Simulation summary

DFT-HSE06 predicts that LaRuSi2 (lanthanum ruthenium silicide) in Cmcm has a ΘD (elastic) of 433.3 K. DFT-r2SCAN gives MgCu2-type ZrFe2 a net magnetization of 1.17 Bohr magnetons per atom. Experiment gives it a saturation moment per atom of 1.07 μB (C15, 4.2 K). DFT-PBEsol predicts that PdCu2Si in I4/mmm has a near-Fermi-level density of states (DOS, window half-width ≈ 0.2 eV) of 0.303 states/eV per atom and an average electron speed at the Fermi level of 7.820 10⁵ m/s. DFT-PBEsol gives TiFe6Ge6 (titanium iron germanide) in Immm a net magnetization of 0.63 Bohr magnetons per atom.